Computed values

1. LaCu₃Sb₂ (P6/mmm): r2SCAN+rVV10 energy of formation -0.19 eV/atom
2. Bi2O3 (I213): r2SCANh energy of formation -0.99 eV/atom; vs lab value: Bi2O3 (P21/c): formation enthalpy -137.1 kcal/mol (291 K)
3. Zn₂SnO₃(CO₃) (C2/m): r2SCAN+rVV10 energy of formation -1.63 eV/atom
4. KTiCd₅ (Pmma), nonmagnetic calculation: DFT (r2SCAN) energy of formation 0.00 eV/atom
5. Mg₂Al₂C₂S (R-3m): r2SCAN+rVV10 energy of formation -0.59 eV/atom
6. AgTiS₂ (R-3m): r2SCAN+rVV10 energy of formation -1.06 eV/atom
7. Rb₂LiSc₃S₆ (R3m): r2SCAN+rVV10 energy of formation -2.00 eV/atom
8. Ru₂P₂S (P2₁/c): r2SCAN+rVV10 energy of formation -0.65 eV/atom
9. Ba₃LaTiV₃O₁₂ (R-3m): DFT (r2SCAN) energy of formation -3.17 eV/atom
10. CoCr₄Te₈ (P-3m1): r2SCANh energy of formation -0.40 eV/atom
11. CaRu2O5 (Pnma): hybrid DFT (HSE06) energy of formation -1.52 eV/atom
12. KV₃Si₆O₁₇ (Cm): r2SCAN+U+rVV10 energy of formation -2.88 eV/atom
13. CrAg (P4/nmm): DFT (r2SCAN) energy of formation 0.24 eV/atom
14. Mo4Fe4GeSi3 (Pm): DFT (r2SCAN) energy of formation -0.23 eV/atom
15. CrVO4 (Cc): r2SCAN+U energy of formation -2.33 eV/atom
16. Cd₃Be₂O₅ (P4₂/mnm): DFT (r2SCAN) energy of formation -1.85 eV/atom
17. NaLuZnWO₆ (P2₁): r2SCANh energy of formation -2.60 eV/atom
18. LaCoSi2 (R-3m): DFT (r2SCAN) energy of formation -0.70 eV/atom
19. MgTi₄Mn₂ (R-3m): DFT (r2SCAN) energy of formation 0.01 eV/atom
20. Pa₂ZnC₂ (I4/mmm): DFT (r2SCAN) energy of formation -0.39 eV/atom
21. Cr₂NbO₆ (P-42₁m): r2SCAN+U energy of formation -2.51 eV/atom
22. K₃MnGa₂O₆(OH)₄ (Cm): DFT (r2SCAN) energy of formation -1.60 eV/atom
23. Ti₂NiB₃ (Pmmm): DFT (r2SCAN) energy of formation -0.92 eV/atom
24. CuHfMoS4 (Imma): DFT (r2SCAN) energy of formation -1.12 eV/atom